Q: What does r²SCAN give for a dilute O solute in Hf4AlC2 in Cmcm?
A: The solution energy of O on the C site is -5.57 eV, the heat of solution of oxygen on the carbon sublattice at the solubility limit is 0.07 eV and the misfit volume of substitutional oxygen on the carbon sublattice is -2.7 Å3.

Q: What does r²SCAN give for an isolated O solute atom in TiNb2C3 in No. 12?
A: The solution energy of O on the C site is -3.53 eV, the heat of solution of oxygen on the carbon sublattice at the solubility limit is 0.46 eV and the misfit volume of substitutional oxygen on the carbon sublattice is 0.7 Å3.